crystal	space group	system	functional	remark	cell spin magnetic moment [μB]	maximum local spin moment [μB]
delafossite CuInO$_{2}$	R$\bar{3}$m, no. 166	Cu-site Bi (BiCu), 1 out of 7	GGA-PBEsol	doubtful: the moment doesn't fit the electron count, so bands are partly filled on this k-mesh	1.206	0.259